KSr3Ta4O12 (P4/mmm) / r²SCAN, for the best-conducting or the mean polarisation / energy of the lowest plasmon for the best-conducting or the mean polarisation 2.21 eV
Mg2Al2B6O (R-3m), spin-orbit: if heavy / r2SCAN / resistivity at 300 K of a square wire 8 nm wide in r2SCAN, with any correction for spin-orbit coupling 8.2 μΩ cm
Mg3Ta6O11 (P-3m1) / r2SCAN / volume 11.8 Å³ per atom
La4MgW8O27 (P-3c1) / r2SCAN (remark: the magnetic order is undecided) / largest atomic moment 0.08 μB / magnetisation 0.02 T / size of the spin polarisation at Fermi level 2 % / lead of parallel spins over the best other order 1 meV per magnetic atom
CdMnIn4O8 (F-43m) / r²SCANh / theoretical band gap 1.79 eV
Ba2BiMgO6 (Fm-3m) / G0W0@r²SCAN / narrowing of the bands at the Fermi level by G0W0 from r2SCAN 10 % / occupied bandwidth by G0W0 from r2SCAN 2.85 eV / quasiparticle weight Z at the Fermi level by G0W0 from r2SCAN 0.45
Ba9Cd4Sb8Te (Pbam), temperature: 300 / Boltzmann equation in PET-MAD, on a structure that the potential relaxed and DFT didn't / mean lattice thermal conductivity at 300 K by the Boltzmann equation in a learned potential 0.35 W/(m K) / lattice thermal conductivity in its best direction at 300 K by the Boltzmann equation in a learned potential 0.48 W/(m K) / lattice thermal conductivity in its worst direction at 300 K by the Boltzmann equation in a learned potential 0.27 W/(m K) / ratio of the best direction's lattice thermal conductivity to the worst's at 300 K by the Boltzmann equation in a learned potential 1.74 / mean lattice thermal conductivity with one isotope of each element at 300 K by the Boltzmann equation in a learned potential 0.35 W/(m K) / mean width of the phonons, as a share of their frequency, at 300 K by the Boltzmann equation in a learned potential 6.41 %
BaY4Si5O17 (P2_1/m) / HSE06 / net magnetic moment 0.00 μB per atom
Hf4TaN5 (I4/m) / r2SCAN / volume 11.4 Å³ per atom
W5B4C (P-4m2) / r2SCAN / formation energy -0.25 eV per atom
Ba16GeO17 (P2_1/m) / r²SCAN+rVV10 with independent particles and HSE06's gap, at long wavelengths / long-wave birefringence by independent particles 0.102 / long-wave refractive index by independent particles 1.99
KNaMg2H2F4 (Immm) / PBE0 / theoretical least direct gap 7.58 eV / density 2.58 g/cm³
AlSbO4 (P-42_1m) / HSE06 / volume 10.2 Å³ per atom
RuI2 (P-3m1) / r²SCAN+rVV10 / theoretical band gap 1.03 eV
W5O12F2 (Cmmm) / r2SCAN / net magnetic moment 0.00 μB per atom
IrPtP4(100) surface (Pbca) / r2SCAN / surface energy 1.63 J/m²
Mg4VO5 (P-3m1), temperature: 300 / Boltzmann equation in r²SCAN+U / mean width of the phonons, as a share of their frequency, at 300 K by the Boltzmann equation in r2SCAN+U 0.70 %
IrAsS (Pca21) / HSE06, on the structure from r²SCAN+rVV10, of the electrons alone, at long wavelengths / birefringence in HSE06 0.030 / refractive index in HSE06 3.521
Sc2BeSi3 (P6/mmm) / r2SCAN / density 3.24 g/cm³ / energy above competing phases 42 meV/atom / cohesive energy 4.88 eV/atom / states at Fermi level 0.18 per eV per atom
LiInSeS (F-43m) / HSE06 / theoretical least direct gap 1.97 eV
YHf2Cu2 (I4/mmm) / r2SCAN / net magnetic moment 0.00 μB per atom
tetragonal YOF (P4/nmm) / a photodiode's simulation (drift-diffusion, with HSE06's gap and AMSET on r²SCAN's bands) / bandwidth-efficiency product 0.00 GHz / quantum efficiency at 193 nm 0.00 %
MgCuZn2 (Cmcm) / a learned potential, on a structure that the potential relaxed and DFT didn't / volume by a learned potential, on a structure that it relaxed and DFT didn't 15.65 Å³ per atom / formation energy by a learned potential, on a structure that it relaxed and DFT didn't -0.077 eV per atom / energy above rivals by a learned potential, on a structure that it relaxed and DFT didn't 75 meV per atom
GeSi7C8 (P63mc) / HSE06 / net magnetic moment 0.00 μB per atom
CaScTaNbO3N3 (R3) / HSE06 (remark: without LO-TO splitting) / highest zone-center phonon frequency 944 cm⁻¹
Co8Pt (I4/mmm) / r2SCAN / volume 11.4 Å³ per atom
Ag2Zn2GeSiTe6 (P21) / r2SCAN / net magnetic moment 0.00 μB per atom
NaBa2InTe3 (R3m) / r2SCAN / shear modulus 6 GPa / Young's modulus 16 GPa
K2BiTaO6 (Fm-3m) / HSE06 / formation energy -1.88 eV per atom
TlTaWO6 (Ima2) / HSE06 / theoretical least direct gap 4.71 eV / theoretical band gap with spin-orbit coupling 4.56 eV
Y4InN3 (P6_3/mmc), spin-orbit: if heavy / r2SCAN / logarithmic mean energy of the phonons that couple in r2SCAN, with any correction for spin-orbit coupling 11.8 meV / London penetration depth without defects in r2SCAN, with any correction for spin-orbit coupling 64 nm / coherence length without defects in r2SCAN, with any correction for spin-orbit coupling 3177 nm / spread of the superconducting gap over the Fermi surface in r2SCAN, with any correction for spin-orbit coupling 320 % / product of λ and the phonons' mean square energy in r2SCAN, with any correction for spin-orbit coupling 222 meV²
HfGeBr6 (R3), (2-1-19) surface / r2SCAN / surface energy 0.07 J/m²